PBE+rVV10L predicts that a 2D slab of beta-gallium(II) sulfide (1 layer thick) has an electron affinity of 3.78 eV.
GGA-PBEsol predicts that Cr1 N3 Sr3(0001) (space group P6₃/m) (film thickness 7.9 Å) (remark: doubtful) has a work function of 2.52 eV.
GGA-PBEsol predicts that the (110) surface of CaH2 (space group Fm-3m) (17.1 Å film) has a calculated smallest direct gap of 0.245 eV.
vdW-DF2 predicts that a neutral oxygen vacancy (next to 1 Ru and 2 W) in O4 Ru1 W1 (space group P4̄2₁m) (calculated in a cell of 24 atoms) has a density of states within about 0.4 eV of the Fermi level of 0.271 states/eV per atom.
PET-MAD-S 1.6 (machine-learned potential) gives a 2D slab of Cl1 Hf1 Sb1 (space group P3m1) (1 layer thick) (remark: doubtful: it includes the strain energy of another functional's geometry) an energy of formation of -0.91 eV per atom.
bond-order (force field) predicts that Cd2 Se1 Te1 (space group P4̄m2) has a volume of 30.6 Å³ per atom.
PBE+D3(BJ) gives As₂Se₃ (arsenic triselenide) (space group P2₁/c) a mean spacing of the layers of 4.839 Å.
GGA-PBEsol gives Au1 Cu1 In2 O4(010) (space group C2/m) (film thickness 6.6 Å) an ionization potential of 4.74 eV.
GGA-PBEsol gives a neutral S vacancy in a sheet of ZrS2 (under -0.75% of biaxial strain in its plane, 36-atom cell) a height between the outermost atoms of 3.155 Å, a mean outward shift of the defect site's first shell of neighbours of 0.385 Å and a largest shift of a host atom of 0.387 Å.
LAK predicts that a phosphorus-for-silicon substitution (site 7 of 11) in Si11 Sn1 (space group P3m1) (substituted fraction x = 1/44) (remark: doubtful) has a net spin moment of the cell of 0.336 μB and a largest spin moment on one atom of 0.015 μB.
PBE+D3(BJ) predicts that rhombohedral SbI3 (space group R-3) has a mean electron mass of 0.49 electron masses.
LDA predicts that Zn substituting for Cu (site 2 of 3) in RuCu3Al8 (space group C222) (1 in 9) has a density of states within about 0.4 eV of the Fermi level of 0.392 states/eV per atom.
GGA-PBEsol predicts that FeB-type titanium monosilicide (space group Pnma) has a volume of 14.5 Å³ per atom.
GGA-PBE predicts that a neutral indium vacancy in B1 indium nitride (calculated in a cell of 32 atoms) (remark: doubtful) has a density of states within about 0.4 eV of the Fermi level of 0.391 states/eV per atom.
GGA-PBEsol gives Ge1 Pt2 Si1(100) (space group Pmn2₁) (film thickness 5.4 Å) a work function of 4.82 eV.
r2SCAN+rVV10 predicts that neutral antisite niobium on the titanium sublattice in C4 Nb2 Ta1 Ti1 (space group P2/m) (32-atom supercell, referenced to the pure elements) has a defect formation energy of 0.90 eV.
SevenNet-0+D3(BJ) (machine-learned potential) gives a sheet of 4H-SnS2 (space group P63mc) (4 layers) a cleavage energy of 0.30 J/m².
GGA-PBE gives In3AsP2 (space group P4mm) a density of states within about 0.4 eV of the Fermi level of 0.382 states/eV per atom.
LDA predicts that Nb (niobium) (space group Im3̄m) has a density of states within about 0.2 eV of the Fermi level of 1.459 states/eV per atom and a mean Fermi velocity of 5.807 10⁵ m/s.
AM05 gives a niobium-for-titanium substitution in BaSrTi₂O₆ (BST50) (space group Amm2) (substituted fraction x = 1/8) (remark: doubtful: it includes the strain energy of another functional's geometry) a substitution energy of 1.22 eV.
LDA gives a 2D slab of In1 Sb3 Se3 Te3 (space group Cm) (2-layer slab) (remark: doubtful) an ionization potential of 5.56 eV.
r²SCAN gives the (010) surface of TiRuO4 (space group Cmmm) (6.6 Å film) a mean distance to the nearest neighbour of 1.877 Å, a distance between the film's outermost nuclei of 6.002 Å and a shortest distance between two atoms of 1.808 Å.
HSE06@PBE gives the (11-20) surface of MgZnO2 (space group P3m1) (6.5 Å film) an ionization potential of 7.21 eV.
LDA predicts that Ag4 O4 W1(001) (space group I4/mmm) (film thickness 4.8 Å) has a surface energy of 0.37 J/m².